Calculated properties

Compound, Symmetry, System, Theory, Remark, Result
amorphous HfSiO4, -, "reaction Hf-O + NH3 → Hf-NH2 + H-O of one molecule with one Hf-O bond, at one 1.93 Å bond picked for a low transition state, with the attacked Hf bonded to 6 O, and the leaving O to 2 Hf at an angle of 144° to the bond", PBE0-D3(BJ) on r2SCAN+rVV10 geometries, "barely checked against measurements; a learned potential made the glass; other bonds change too; probably about 0.2 eV too low, to judge by coupled cluster on molecules; the search is unsure in glasses with a metal; the attacked bond doesn't fully break", ΔE‡ (relative to the separated gas molecule and glass) -0.23 eV
diamond (C), -, "Cl_C, q = +1, defect density 1×10²⁰ cm⁻³, without phonon-carrier scattering", PBEsol (partly with r2SCAN force constants) + T-matrix and Boltzmann transport, "the same calculation in r2SCAN missed its lab check on dopants that give free carriers; from a small supercell, whose images affect the defect strongly; the force constants are rough", mean inverse phonon lifetime at 4 THz from the defect mass difference alone 0.19 ns⁻¹; mean inverse phonon lifetime at 6 THz from the defect mass difference alone 1.2 ns⁻¹; mean inverse phonon lifetime at 8 THz from the defect mass difference alone 5.5 ns⁻¹; mean inverse phonon lifetime at 12 THz from the defect mass difference alone 94 ns⁻¹; mean inverse phonon lifetime at 16 THz from the defect mass difference alone 120 ns⁻¹; mean inverse phonon lifetime at 24 THz from the defect mass difference alone 67 ns⁻¹
bare W(110), -, "ordered monolayer of the carboxylic acid C11H5F17O2 (R-COOH → RCOO* + ½ H2, R = 1H,1H,2H,2H-perfluorodecyl), 2.83 molecules per nm², 1 per cell", optB88-vdW on rev-vdW-DF2 geometries, this kind of calculation missed its lab check; such changes were mostly too negative; noisy by about 0.05 eV, WF shift vs. uncoated substrate -0.89 eV
gaseous Ru(PhEt)(cod), -, "name: (1,5-cyclooctadiene)(ethylbenzene)ruthenium", binary-encounter-Bethe (BEB) theory on Hartree-Fock orbitals with an ωB97M-V threshold, not checked against measurements; Hartree-Fock's electronic state may differ from DFT's, total electron impact ionisation cross-section at 8 eV 0.386 Å²; total electron impact ionisation cross-section at 10 eV 1.54 Å²; total electron impact ionisation cross-section at 12 eV 3.59 Å²; total electron impact ionisation cross-section at 15 eV 7.94 Å²; total electron impact ionisation cross-section at 20 eV 16.9 Å²; total electron impact ionisation cross-section at 30 eV 30.3 Å²
pristine (001) facet of monoclinic-phase WO₃, -, "ordered monolayer of the phosphonic acid C12H11O3P (R-PO(OH)2 → RPO3H* + H*, R = biphenyl-4-yl, H* on a surface anion), grafting density 1.84 molecules/nm², 1 per simulation cell", rev-vdW-DF2, "not checked against measurements; protons moved, so the layer isn't quite the equation's product", monolayer formation energy per molecule from the uncoated substrate and the vapor (negative values favorable) -2.44 eV; reaction energy per unit area relative to the uncoated surface and gas-phase molecules (negative = favorable) -4.5 eV/nm²
zircon-type O₄SiZr, -, Gd_Zr, DD-RSH-CAM, a lower state may be missing; the carriers may be the host's own; a charge may not be stable; a further charge may be stable; this method missed its lab check, maximum stable charge state 1 e
(CH₃)₃CNH₂ adsorbed on the Si-terminated Mo₃Si(110) surface, -, -, optB88-vdW//rev-vdW-DF2, the same calculation in rev-vdW-DF2 missed its lab check, "adsorbate binding energy (negative = attractive) -1.32 eV; formation energy relative to CH₄(g), NH₃(g) and H₂(g) 1.28 eV"
amorphous In-Ga-Zn oxide (In:Ga:Zn = 4:1:1), -, "O atom (bonded to 4 In; 2.94 Å from the defect) (the higher in shift of 2 such) at interstitial H (charge +1; as a hydroxyl; nearest metals In at 2.5 Å, In at 2.6 Å, In at 2.8 Å, Ga at 3.1 Å and In at 3.1 Å)", DFT (r2SCAN), "not checked against measurements; a learned potential made the glass; without the cell's charged background, about 0.2 eV higher per unit of positive charge; with the core hole its sign may differ", "O 1s binding energy shift without final-state effects, relative to the O average in the defect-free film -0.10 eV; initial-state O 1s core-level binding energy shift relative to the same atom in the defect-free structure 0.21 eV"
"second transition state in the aqueous cleavage of the Zn-O bond of Zn(OH)(H2O)2-OZn(OH)(H2O)2 (a cluster model of an oxide of In, Ga, Zn or Sn, such as IGZO or ITO) by HF", -, "3 further explicit waters, etchant at 1 mol/L, a path on which the metal first binds the new group; at this point: Zn-O breaks", ωB97M-V/SMD//B3LYP-D4, -, Wiberg bond index of the Zn–O bond to the leaving group 0.05; central Zn atomic charge (IAO) 1.57 e; intrinsic atomic orbital (IAO) charge of the departing oxygen -1.05 e
non-crystalline InGaZnO₄, -, "O atom (bonded to 2 In, 1 Ga and 1 Zn; 3.70 Å from the defect) at interstitial H (charge +1; as a hydroxyl; nearest metals Zn at 2.5 Å, Zn at 2.5 Å, In at 2.6 Å, In at 2.8 Å and In at 3.1 Å)", LAK on r2SCAN geometries, such values missed their lab check; a learned potential made the glass; includes a lasting rearrangement of the glass, C_Q(¹⁷O) 1.74 MHz
Si₀.₅Ge₀.₅(100)-(2×1) with its dimer atoms each bearing one H, -, "etch step (*Si)2(*SiH)GeH + H(g) → (*Si)2GeH2 + *SiH• (H• breaking the Ge-Si dimer bond, from the Ge side), initial bond lengths at one Ge site: Ge–H 1.54 Å, Ge–Si 2.40, 2.41, 2.44 Å, cell area 1.22 nm²", rev-vdW-DF2//r2SCAN+rVV10, not checked against measurements; one random arrangement of the alloy, reaction energy with the separated reactants as the zero of energy -1.20 eV
a-Al₂O₃ with a surface OH coverage of 7.2 per nm², -, "reaction O-H* + AlMe2(OiPr) → O-AlMe(OiPr)* + CH4 (AlMe2(OiPr) = isopropoxodimethylaluminium) at a full inhibitor layer of acetylacetone (enol) (bound by Hacac + OH* → C5H7O2* + H2O; 3.6 per nm²), lateral cell area 1.11 nm², under 10 Pa of gas", transition-state theory on ωB97M-V//r2SCAN+rVV10, not checked against measurements; one patch of a glass that a learned potential made; the slab has a lower form; with estimated vibrations, "Arrhenius activation energy of the reaction from the adsorbed state at 250 °C 1.72 eV; log10 of the rate constant from the adsorbed state in s⁻¹ at 250 °C -3.5; decadic logarithm of the reverse reaction rate constant, k in s⁻¹, at 250 °C -6.6; base-10 logarithm of the reactive sticking coefficient, 250 °C -9.4"
"slab model of the antipolar orthorhombic Pbca HfO₂ (001) surface (free-standing, 6 cation layers)", -, "2 adsorbed HF per face per 52 Å² surface unit cell, indices based on a 10.0 × 5.2 × 5.0 Å unit cell", PBEsol on r2SCAN+rVV10 geometries, not checked against measurements, "E_surf (mean of both faces, relative to the crystal and free HF at 0 K) 0.3 J/m2; energy with respect to the bulk monoclinic (P21/c) phase and isolated HF at 0 K 129.2 meV per cation; bulk energy of the parent phase with respect to monoclinic P21/c bulk 42.3 meV per cation; ΔE_ads per HF vs. the bare slab (exothermic if negative) -2.352 eV"
gas-phase dissociation Y(EtCp)⁺ (rearranged) → Y⁺ + EtCp, -, -, ωB97M-V//ωB97X-D3(BJ), not checked against measurements; a ground state's spin is unsure; spin-contaminated, reaction energy for dissociation at 0 K 4.87 eV
gas-phase dissociative ionization e⁻ + BMeCl → BMe⁺ + Cl + 2 e⁻, -, -, CCSD(T)//ωB97X-D3(BJ), not checked against measurements, thermochemical onset at 0 K 12.79 eV
amorphous TiO2 with 4.1 OH per nm², -, "reaction O-[C4H12NSi]* + MoO2Cl2 → O-MoOCl2(O[C4H12NSi])* at a full inhibitor layer of bis(dimethylamino)dimethylsilane (bound by SiMe2(NMe2)2 + H* → SiC4H12N* + C2H7N; 2.0 per nm²), 1.46 nm² cell", r2SCAN+rVV10, one patch of a glass that a learned potential made, "TS Si···O distance, shorter reacting contact 1.79 Å; longer reacting Si–O bond distance at the saddle point 1.96 Å; reacting Mo-O distance at the transition state 1.98 Å"
gas-phase ion-pair formation e⁻ + Co(allyl)(CO) → Co(allyl)⁻ + CO⁺ + e⁻, -, -, ωB97M-V//ωB97X-D3(BJ), not checked against measurements; the double hybrid and the other functionals disagree; a ground state's spin is unsure, thermochemical onset at 0 K 15.25 eV
oxygen-vacancy–fluorine complex near the interface of an amorphous HfO₂ film on amorphous InGaZnO₄, -, "in the amorphous HfO₂, 1.1 Å away from interface 1", DFT (r2SCAN), one site in one model; a nearby site is lower; a lower state of another sort isn't counted; a lower structure may be missing; includes a wider rearrangement of the stack; not checked against measurements, "energy released on binding a free F atom, with the Fermi level at the valence-band maximum of amorphous InGaZnO₄ 4.94 eV; binding energy of F relative to a free F atom (positive if bound), Fermi level at midgap of amorphous InGaZnO₄ 5.69 eV; detachment energy of fluorine as a free atom when the Fermi level lies at the conduction band edge of amorphous InGaZnO₄ 6.45 eV"
"zinc-blende-type GaN alloyed with Zn and Ti at cation fractions of 8.33% and 8.33%, respectively", -, "0 GPa, Ga₄₀Zn₄Ti₄N₄₈ quasirandom supercell, single configuration", DFT (LDA), not checked against measurements, ΔE relative to wurtzite -3.7 meV per formula unit
dissociation of adsorbed CCF₃ into adsorbed CCF₂ and F on Ir(111), -, -, RPBE//rev-vdW-DF2, not checked against measurements, reaction energy with each species adsorbed separately 0.61 eV
"In-Ga-Zn oxide (amorphous, 3:1:2 metal atomic ratio)", -, "In atom (with a share of the trapped electrons; neighbours O at 2.15, 2.16, 2.22 and 2.31 Å; nearest metal In at 2.82 Å; 2.38 Å from the defect) at interstitial H (charge -1; as a hydroxyl; nearest metals Zn at 2.3 Å, In at 2.4 Å, In at 2.7 Å, In at 2.8 Å and In at 3.0 Å)", HSE06 on r2SCAN geometries, "such values missed their lab check, which had only other elements; a learned potential made the glass; metals trap two of the electrons, and in HSE06 such forms are almost never as stable as charge +1; includes a lasting rearrangement of the glass", ¹¹⁵In C_Q 235 MHz; quadrupolar asymmetry 0.43
gaseous MoO(OMe)2⁻, -, "doublet, anion of: dimethoxooxomolybdenum", ωB97M-V//ωB97X-D3(BJ), -, electronic energy of the quartet relative to the doublet 0.37 eV
reaction Ru(cymene)(tmm)* → Ru(CH2C(CH)CH2)(cymene)* + H* on Ru(0001), -, "cymene: p-cymene, tmm: trimethylenemethane", harmonic transition-state theory on optB88-vdW//rev-vdW-DF2, "the same calculation in rev-vdW-DF2 missed its lab check on barriers; the path may rise further; only an estimate, as no saddle converged", "log10 k_f(200 °C) in s⁻¹ 6.9; log10 k_f(300 °C) in s⁻¹ 7.9; log10 k_f(400 °C) in s⁻¹ 8.5; log10 k_b (s⁻¹ per site, unit coverages) at 300 °C -17.8; log10 of the probability of reaction per surface impingement from the gas at 300 °C 0.0"
silanol-terminated α-quartz SiO₂(0001) slab (geminal SiOH: 9.7 nm⁻²), -, "surface O atom (bonded to H and Si, and to Zr of the adsorbate; donating an H bond to O; 0.1 Å above the adsorbate-free surface's top heavy atom; one of 2 alike) beside intact adsorbed ZrCl4, adsorption density 0.70 nm⁻²", r2SCAN on r2SCAN+rVV10 geometries, -, "ground-state q_Bader(O) -1.50 e; O Bader charge (core-hole state, incl. hole charge) -0.91 e; peak-to-peak variation of the initial-state oxygen 1s shift among like atoms 0.05 eV"
gaseous TaI, -, name: tantalum monoiodide, binary-encounter-Bethe (BEB) theory on Hartree-Fock orbitals with an ωB97M-V threshold, not checked against measurements; Hartree-Fock's electronic state may differ from DFT's; a ground state's spin is unsure, total electron impact ionisation cross-section at 50 eV 11.8 Å²; total electron impact ionisation cross-section at 70 eV 11.5 Å²; total electron impact ionisation cross-section at 100 eV 10.5 Å²; total electron impact ionisation cross-section at 200 eV 7.64 Å²; total electron impact ionisation cross-section at 500 eV 4.23 Å²; total electron impact ionisation cross-section at 1000 eV 2.51 Å²
Pd₂Si, P6̄2m, "(101̄1) surface plane, outer planes as cut: Pd/Pd/Pd/Si at depths of 0.0/0.3/0.8/1.0 Å", r2SCAN+rVV10//rev-vdW-DF2, not checked against measurements, E_surf (at mid-range chemical potentials) 1.9 J/m2
rutile-structured TiO₂ with Ti-site co-substitution of 1 Y and 1 Ta per 8-f.u. supercell, -, "lowest-energy config. found, stress = 0, SG Cm, ideal rutile axes, a ≤ b", PBEsol on r2SCAN+rVV10 geometries, not checked against measurements, average titanium Born charge along a 5.70 e; average Z*_bb(Ti) 5.70 e; ⟨Z*_cc⟩ of Ti 6.85 e; average yttrium Born charge along a 4.32 e; average Z*_bb(Y) 4.32 e; ⟨Z*_cc⟩ of Y 5.20 e
amorphous Ga-Zn oxide (Ga:Zn = 2:1), -, "O atom (bonded to 3 Ga and 1 Zn; 3.91 Å from the defect) at interstitial H (charge -1; as a hydroxyl; nearest metals Zn at 2.4 Å, Zn at 2.5 Å, Zn at 2.6 Å, Zn at 2.8 Å and Ga at 2.8 Å)", DFT (r2SCAN), "such values missed their lab check; a learned potential made the glass; metals trap two of the electrons, and in HSE06 such forms are almost never as stable as charge +1; includes a lasting rearrangement of the glass", C_Q(¹⁷O) -3.38 MHz; quadrupolar asymmetry 0.67
wurtzite AlN, -, "Sn_Al, net spin moment: 0 μB for charge +1, 1 μB for charge 0", hybrid DFT (HSE06), one charge is never the lowest (negative U); such values missed their lab check, photoluminescence linewidth at 0 K for recombination of a valence-band hole with the defect in charge state 0 0.58 eV
4H-SiC, P63mc, "Ta migration by the interstitial mechanism, path: the lowest for long-range travel within one plane, charge 0", DFT-PBEsol, a rival form or path lies close; the supercell may bias an open shell's anisotropy; not checked against measurements, "strain derivative of the migration barrier for biaxial strain in the (001) plane (tensile positive) -100 meV/%; minimum strain derivative of the migration barrier over orientations, uniaxial stress along [100] (tensile strain positive) -76 meV/%; (∂E_m/∂ε)_max over orientations, uniaxial stress along [100], tension positive -20 meV/%"
non-crystalline In₂O₃, -, metal atom (of those within 4 Å) whose 1s level changes most at interstitial H (charge +1), r2SCAN ΔSCF, not checked against measurements; a learned potential made the glass; some sites aren't minima in HSE06; some sites include a lasting rearrangement of the glass, 1σ spread of the In 3d core-level binding-energy shift over 16 sites where that atom is In 0.26 eV
gaseous NbI2, -, -, PBE0-D3(BJ), -, permanent dipole moment 0.45 D; highest occupied molecular orbital (HOMO) energy -6.49 eV; computed HOMO-LUMO energy gap 3.16 eV; E_ZPE 2.7 kJ/mol; S°_298 343 J/(mol K); ω of the strongest IR band (harmonic) 272 1/cm